DFT results

| crystal | method | remark | result |
|---|---|---|---|
| Ta on W's site in free-standing monolayer 2H-WSe2 | hybrid DFT (HSE06) | depends on the cell's size; not checked against measurements | formation energy when neutral (from bcc Ta and bcc W) -0.70 eV |
| Mo-substitutional Rh in freestanding ML 2H-MoS2 | r2SCAN+rVV10 | not checked against measurements | formation energy when neutral (from fcc Rh and bcc Mo) 4.07 eV |
| Co on W's site beside a vacancy of S in free-standing monolayer 2H-WS2 | rev-vdW-DF2 | a lower bound, as the guest's own compounds aren't counted; not checked against measurements | formation energy when neutral (W-rich, with Co from hcp Co) 3.78 eV; formation energy when neutral (S-rich, with Co from hcp Co) 2.54 eV |
| Co on Te's site in free-standing monolayer 2H-MoTe2 | r2SCAN+rVV10 | not checked against measurements | formation energy when neutral (from hcp Co and solid Te) 3.25 eV |